Formula & Space group & System & Theory & Remark & Result & experimental value \\
\hline
LaAuAlGa$_5$ & P4mm & - & LDA & doubtful: it includes the strain energy of another functional's geometry & formation enthalpy -0.42 eV per atom & - \\
MgY$_2$Ga$_2$(100) surface & P4/mbm & 14.6 Å film & LDA & - & near-Fermi-level density of states (DOS, window half-width ≈ 0.2 eV) 0.862 states/eV per atom & - \\
La2Au4AgGe3 & P-4m2 & neutral Ge vacancy (5-fold site), 30-atom cell, from the pure elements & PBEsol & - & formation energy 0.75 eV & - \\
In$_3$S$_4$ & I4$_1$/amd & vanadium dopant on an indium site (6-fold site), 1 in 12 & LDA & - & near-Fermi-level density of states (DOS, window half-width ≈ 0.4 eV) 0.339 states/eV per atom; spin polarisation near the Fermi level -8.37 %; total spin magnetic moment of the cell 2.128 μ_B; max. atomic spin moment m$_s$ 1.787 μ_B & - \\
Cu$_2$Au$_2$In$_5$Sn$_3$ & Fmm2 & - & r2SCAN & - & V/N 22.7 Å3/atom & - \\
ZnMoF$_6$(11$\bar{2}$0) surface & R$\bar{3}$ & 10.4 Å film & r2SCAN & - & surface formation energy 0.62 J/m2 & - \\
VSnS$_3$Te & P3m1 & neutral sulfur on the tellurium site, 24-atom cell & r2SCAN+D3(BJ) & - & mean outward displacement of first-shell atoms from the defect site -0.149 Å; maximum displacement of a host atom from its unrelaxed position 0.219 Å & - \\
CaZnAsH & R$\bar{3}$m & - & HISS & - & effective mass of electrons 0.45 m0 & - \\
ZrTiPd & P4/nmm & (001) surface, 10.5 Å film & LDA & - & computed band gap 0.00 eV & - \\
PtAu$_4$Ag$_4$(001) surface & I4/mmm & 4.1 Å film & PBEsol & doubtful & E$_{vac}$ − E$_F$ 5.05 eV & - \\
Mo$_{12}$PtSi$_3$ & Pmmm & neutral carbon at an interstitial site, 32-atom cell & PBEsol & - & near-Fermi-level density of states (DOS, window half-width ≈ 0.4 eV) 0.511 states/eV per atom & - \\
Ti3Ru2 & P4/mmm & - & r2SCAN+rVV10 & - & V/N 14.8 Å3/atom & - \\
ZnIn$_2$ & Fm$\bar{3}$m & - & HISS & doubtful & near-Fermi-level density of states (DOS, window half-width ≈ 0.4 eV) 0.258 states/eV per atom & - \\
YSc$_4$AlN$_6$(100) surface & C2/m & 9.5 Å film & r2SCAN+D3(BJ) & doubtful: the cell's symmetry or starting geometry may have kept it from a lower structure & computed band gap 0.76 eV & - \\
IrRhPd(10$\bar{1}$0) surface & P$\bar{3}$m1 & 9.4 Å film & LDA & - & E$_{vac}$ − E$_F$ 5.32 eV & - \\
In6As5Sb & C2 & Fe substituting for In (next to 4 As), 1 in 24 & r2SCAN & doubtful: it includes the strain energy of another functional's geometry & ΔE$_{sub}$ 1.55 eV & - \\
Sc$_7$Ge$_2$Te$_2$ & Imm2 & - & PET-OMat-S (machine-learned potential) & - & wavenumber of the lowest-lying optical phonon at the Brillouin zone centre (negative if imaginary) 81.30 cm^-1 & - \\
AuAg2 & I4/mmm & neutral Ag-on-Au antisite, 27-atom cell & r2SCAN & - & mean outward displacement of first-shell atoms from the defect site -0.005 Å; maximum displacement of a host atom from its unrelaxed position 0.007 Å & - \\
ScPdGa$_4$ & P2$_1$/m & silicon dopant on a gallium site (5-fold site), 1 in 16 & PET-MAD-S 1.6 (machine-learned potential) & - & ΔE$_{sub}$ 0.27 eV & - \\
PuSb & Fm-3m & - & HSEsol & doubtful: the cells may be in different spin or electronic states, so their differences needn't come from the stated change & near-Fermi-level density of states (DOS, window half-width ≈ 0.2 eV) 1.364 states/eV per atom; spin polarisation near the Fermi level 87.72 %; max. atomic spin moment m$_s$ 5.000 μ_B & ordered moment 0.63 μB (for Pu) \\
Sc4TiMnNi6 & P-3m1 & - & r2SCAN & - & formation enthalpy -0.43 eV per atom & - \\
Ti3C2Si & P63/mmc & Hf substituting for Ti (3-fold site), 1 in 24 & r2SCAN & - & near-Fermi-level density of states (DOS, window half-width ≈ 0.4 eV) 0.299 states/eV per atom & - \\
SrGe$_2$I$_6$ & C2/m & - & r2SCAN+rVV10 & - & V/N 39.2 Å3/atom & - \\
Ga$_3$Al$_2$P$_2$Sb$_3$ & R3m & neutral gallium on the aluminum site (next to 3 P and 1 Sb), 30-atom cell & r2SCAN & - & near-Fermi-level density of states (DOS, window half-width ≈ 0.4 eV) 0.034 states/eV per atom & - \\